DFT results

N* on hcp Ru(0001), one adsorbate per cell, periodic surface cell of 101 Å² by r²SCAN (remark: not checked against measurements) -> share of surface-reflected electrons that conserve k∥ 0.62, fraction of electron reflection that is interband 0.30
H-covered bcc Mo(110) (8.0 H/nm², random deposition followed by annealing), arithmetic mean, n = 2 samples, simulation cell 112 Å² in area by r²SCAN (remark: not checked against measurements) -> share of surface-reflected electrons that conserve k∥ 0.70, fraction of electron reflection that is interband 0.20